compound; system; method; remark; result
gas-phase reaction Pd(PMe3)2 → Pd(PMe3) + PMe3; -; CCSD(T)//PBE0-D3(BJ); not checked against measurements; bond dissociation enthalpy at 298 K 165.4 kJ/mol
gas-phase reaction HfCl3(NEtMe) → HfCl2(NEtMe) + Cl; -; ωB97M-V//PBE0-D3(BJ); not checked against measurements; "bond dissociation enthalpy at 298 K 515.6 kJ/mol; Gibbs energy of reaction at 298 K and 1 bar 476 kJ/mol; Gibbs energy of reaction at 500 K and 1 bar 448 kJ/mol; Gibbs energy of reaction at 700 K and 1 bar 421 kJ/mol"
gas-phase reaction NiCl2(NCMe) → NiCl2 + MeCN; NCMe: acetonitrile; CCSD(T)//PBE0-D3(BJ); the program warned about an electronic state; bond dissociation enthalpy at 298 K 105.9 kJ/mol
gas-phase reaction SbMe2(NCO) → SbMe2 + NCO; -; PBE0-D3(BJ); not checked against measurements; "bond dissociation enthalpy at 298 K 339.5 kJ/mol; reaction entropy at 298 K and 1 bar 158 J/(mol K)"
gas-phase reaction RhF3 → RhF2 + F; -; CCSD(T)//PBE0-D3(BJ); "not checked against measurements; the program warned about an electronic state"; bond dissociation enthalpy at 298 K 207.6 kJ/mol
gas-phase reaction BMe3(NH3) → BMe3 + NH3; -; PBE0-D3(BJ); this method missed its lab check; "bond dissociation enthalpy at 298 K 61.9 kJ/mol; reaction entropy at 298 K and 1 bar 174 J/(mol K)"
gas-phase reaction AlHI2 → AlI2 + H; -; ωB97M-V//PBE0-D3(BJ); not checked against measurements; "bond dissociation enthalpy at 298 K 337.9 kJ/mol; Gibbs energy of reaction at 298 K and 1 bar 303 kJ/mol; Gibbs energy of reaction at 500 K and 1 bar 280 kJ/mol; Gibbs energy of reaction at 700 K and 1 bar 256 kJ/mol"
gas-phase reaction MgCl(OtBu) → MgCl + OtBu; -; PBE0-D3(BJ); not checked against measurements; "bond dissociation enthalpy at 298 K 372.2 kJ/mol; reaction entropy at 298 K and 1 bar 160 J/(mol K)"
gas-phase reaction AlMeCl2(OMe2) → AlMeCl2 + Me2O; -; r2SCAN-D4//PBE0-D3(BJ); this method missed its lab check; bond dissociation enthalpy at 298 K 115.0 kJ/mol
the gas-phase reaction BiPhCl2 → BiCl2 + Ph; -; r2SCAN-D4//PBE0-D3(BJ); not checked against measurements; bond dissociation enthalpy at 298 K 224.3 kJ/mol
the gas-phase reaction TaEt4 → TaEt3 + Et; -; ωB97M-V//PBE0-D3(BJ); a ground state's spin is unsure; "bond dissociation enthalpy at 298 K 281.1 kJ/mol; Gibbs energy of reaction at 298 K and 1 bar 230 kJ/mol; Gibbs energy of reaction at 500 K and 1 bar 192 kJ/mol; Gibbs energy of reaction at 700 K and 1 bar 154 kJ/mol"
gas-phase reaction ScCl3(SMe2) → ScCl3 + Me2S; -; PBE0-D3(BJ); not checked against measurements; "bond dissociation enthalpy at 298 K 132.3 kJ/mol; reaction entropy at 298 K and 1 bar 151 J/(mol K)"